{"compound": "AlH(CH3) adsorbed on Al/Ni-terminated NiAl(110) precovered with 8.5 CO per nm²", "system": "0.94 nm² cell", "method": "RPBE//rev-vdW-DF2", "remark": "the same calculation in rev-vdW-DF2 missed its lab check on clean surfaces; the layer rearranges into a higher form than its reference, and a lower one may exist; it binds differently on the clean surface", "adsorption energy relative to that on the clean surface (positive = destabilized) [eV]": 1.29}
{"compound": "Mo(CH2CHCH2)Cp(CO)2 adsorbed on Mo(110) precovered with 4.6 O per nm²", "system": "lateral cell area: 1.75 nm²", "method": "optB88-vdW//rev-vdW-DF2", "remark": "the same calculation in rev-vdW-DF2 missed its lab check on clean surfaces; it may split as it lands", "adsorption energy relative to that on the clean surface (positive = destabilized) [eV]": 0.54}
{"compound": "Ru(acac)3 adsorbed on Ru(0001) precovered with 12.6 Si per nm²", "system": "1.59 nm² cell, acac: acetylacetonate", "method": "rev-vdW-DF2", "remark": "this method missed its lab check on clean surfaces; the surface itself rearranges; an adsorbed state may be short-lived; the layer has a lower arrangement that the search missed; the search may have missed a lower arrangement of the layer; it binds differently on the clean surface", "adsorption energy relative to that on the clean surface (positive = destabilized) [eV]": 2.28}
{"compound": "SiH2Cl adsorbed on Si-terminated tetragonal MoSi2(112) precovered with 4.0 N(CH3)2 per nm²", "system": "1.24 nm² cell", "method": "rev-vdW-DF2", "remark": "this method missed its lab check on clean surfaces; an adsorbed state may be short-lived", "adsorption energy relative to that on the clean surface (positive = destabilized) [eV]": 0.45}